Within DFT (r2SCAN), the Ti-P pair (Ti on Cu's site and P on Cu's site) in Cu (Fm-3m) (108-site supercell, 3.57 Å apart, on lattice sites 3.57 Å apart, sharing 4 host neighbours) is found to have a d_min(P-Cu) of 2.51 angstrom and an off-centre shift of phosphorus relative to its lattice site of 0.03 angstrom.
P substituting for Al at the (211) twin boundary in θ-CuAl2 (1.36 solute atoms per nm²) was studied in DFT (r2SCAN) (remark: may include another fault beside the boundary), where its minimum P–Cu separation equals 2.29 angstrom, its minimum P–Al separation equals 2.40 angstrom, its Bader charge of the P solute equals -1.79 e and its solute-induced expansion normal to the boundary (relative to the clean boundary) equals 0.02 angstrom.